DFT results

r2SCAN+rVV10 gives K4ThPu3Se8 (R-3m) a distance between the nearest thorium and selenium atoms of 2.93 Å, a distance between the nearest plutonium and selenium atoms of 2.96 Å and a distance between the nearest potassium and selenium atoms of 3.29 Å.